DFT results

Within DFT-r2SCAN, the (O_i + Si_Hf) complex in monoclinic hafnium dioxide (#14) (charge -2, at a 3-fold site of O, C1 symmetry, local vibrational mode: the highest of 3, mainly a stretch of O-Si) (remark: its lab check passed, but had no case like this) is found to have a harmonic vibrational wavenumber of 972 cm-1, an ω_harm (defect ²⁸Si → ³⁰Si) of 967 cm-1 and a ¹⁸O-labelled mode wavenumber in the harmonic approximation (label replacing one ¹⁶O at 1.64 Å from the Si of the defect) of 938 cm-1.